DFT results

MgRhP in P6̄2m, No. 189 / DFT-r2SCAN / σ_abs/V for a small spherical nanoparticle in water at λ = 400–700 nm 20 μm²/μm³ / σ_abs/V for a small spherical nanoparticle in water at λ = 700–1350 nm 3.8 μm²/μm³
Ag₆SnSb in Pmm2, No. 25 / DFT-r2SCAN / ε′(633 nm) -6.1 / ε″(633 nm) 31
Zr₅Ru₄Al in P4/mmm, No. 123 / DFT-r2SCAN / absorptive part ε2 of the interband dielectric function averaged from 800 to 2500 nm 48
SrCo₃(CO₃)₄ in R3, No. 146 / r²SCAN+U / average Bader volume of Sr 16.0 Å3 / average Bader volume of Co 9.4 Å3 / average Bader volume of C 3.0 Å3 / average Bader volume of O 13.0 Å3
Pu₂O(AsO₄)₂ in C222₁, No. 20 / r²SCAN+U / saturation magnetization 0.44 T
Ca₃V₂O₈ in C2/m, No. 12 / r²SCAN shifted to the HSE06 gap / real part of the refractive index at 589 nm with the electric field 13° off the a axis 1.98 / refractive index n along [010] at λ = 589 nm 2.03 / refractive index at 12° from [001] at a wavelength of 589 nm 2.05 [experiment: Ca3V2O8 (II, trigonal, R3c): refractive index = 1.8437 (at 1529.53 nm, in the basal plane, 295 K)]
Na₄ErY₃Se₈ in R3̄m, No. 166 / r²SCAN+rVV10 / electron band mass 0.56 m_e
Y₅ZnS₄ in I4/m, No. 87 / DFT-r2SCAN / imaginary part of the dielectric constant due to interband transitions at 3 eV 5.7 / imaginary part of the dielectric constant due to interband transitions at 5 eV 4.4
Tl₂CeGeS₄ in P2/m, No. 10 / r²SCAN with spin–orbit coupling / spin splitting of the valence band 0.00 meV / linear spin-splitting coefficient for holes 0.00 eV Å / conduction-band spin splitting Δc 0.00 meV / CB spin-splitting coefficient α 0.00 eV Å
Bi₂MgMnO₆ in R3, No. 146 / r²SCAN+U / average Bader volume of Bi 17.3 Å3 / average Bader volume of Mg 4.5 Å3 / average Bader volume of Mn 6.6 Å3 / average Bader volume of O 12.3 Å3
Mg₈B₅N₁₀I in Imma, No. 74 / DFT-r2SCAN / electron density-of-states effective mass 0.41 m_e / CB effective density of states at 300 K 6.5e+18 cm⁻³ / energy separation between the two lowest conduction bands 1.48 eV / valence-band hole effective mass 2.9 m_e / hole DOS effective mass 5.9 m_e / NV (300 K) 3.6e+20 cm⁻³
TiNb₂Ga₂ in P4/mbm, No. 127 / DFT-r2SCAN / bulk modulus K 163 GPa
TiNiIr in P6₃/mmc, No. 194 / DFT-r2SCAN / density of states at the Fermi level with spin-orbit coupling 0.59 per eV per atom / SOC-corrected cohesive energy 5.92 eV atom⁻¹
Ba2Ca3Au4 in P21/c / DFT-r2SCAN / resistivity × MFP, worst axis 37.6 ×10⁻¹⁶ Ω m²
Cs3Sr2Br4Cl3 in Imm2 / DFT-HSE06 / calculated minimum vertical gap between the valence and conduction bands 5.71 eV / calculated energy gap including spin-orbit interaction 5.58 eV
Mo₄SiB in P4/mcc, No. 124 / DFT-r2SCAN / imaginary part of the dielectric constant due to interband transitions at 0.5 eV 102 / imaginary part of the dielectric constant due to interband transitions at 0.75 eV 52 / imaginary part of the dielectric constant due to interband transitions at 1 eV 38 / imaginary part of the dielectric constant due to interband transitions at 1.25 eV 28 / imaginary part of the dielectric constant due to interband transitions at 1.5 eV 30 / imaginary part of the dielectric constant due to interband transitions at 2 eV 28
Sm₂Ru₃Sn₅ in I4̄3m, No. 217 / DFT-r2SCAN / average Bader volume of Sm 18.8 Å3 / average Bader volume of Ru 20.6 Å3 / average Bader volume of Sn 23.0 Å3
C₈H₂CrN₂O₅ in C2/c, No. 15 / r²SCAN+rVV10 / mean atomic volume 13.4 Å^3/atom
Rb₂MoOF₅ in I4mm, No. 107 / r²SCAN+U / mh* (ab plane) 12 m_e
Sr₃Pd₂Ga₃ in Cmcm, No. 63 / DFT-r2SCAN / resistivity × MFP, worst axis 78.6 ×10⁻¹⁶ Ω m²
Zr(IO₃)₄ in P4/n, No. 85 / r²SCAN+rVV10 shifted to the HSE06 gap / direct-transition absorption onset at α = 1 × 10⁴ cm⁻¹ 4.97 eV / calculated E_onset − Eg 0.21 eV / direct-transition absorption onset at α = 10 × 10⁴ cm⁻¹ 5.21 eV / α at 589 nm (direct transitions only) 0.00 per μm / η_max of an ideal 0.5 μm thick solar cell (direct transitions only) 0.0 %
Y₃NbO₇ in C222₁, No. 20 / r²SCAN with spin–orbit coupling / spin splitting of the valence band 0.00 meV / conduction-band spin splitting Δc 0.00 meV / CB spin-splitting coefficient α 0.06 eV Å
Rh2CuSb in Fm-3m / DFT-r2SCAN / E_f -0.29 eV atom⁻¹
Ba2InMoO6 in I4/mmm / r²SCAN+U / principal component of the electric field gradient at the barium site -3.89 ×10²¹ V/m² / EFG asymmetry parameter η at the Ba site 0.00 / magnitude of the Ba quadrupole coupling constant 22.2 MHz / highest nuclear quadrupole resonance frequency of barium 11.1 MHz / principal component of the electric field gradient at the indium site 4.71 ×10²¹ V/m² / EFG asymmetry parameter η at the In site 0.00